{"formula": "Ba2BiI", "sg": "R-3m", "xc": "SG4", "mh* (harmonic average over directions) [m0]": 0.443, "GH [GPa]": 11.63, "modulus of elasticity (Hill average) [GPa]": 29.35, "second-order elastic constant C11 [GPa]": 39.95, "second-order elastic constant C12 [GPa]": 13.17}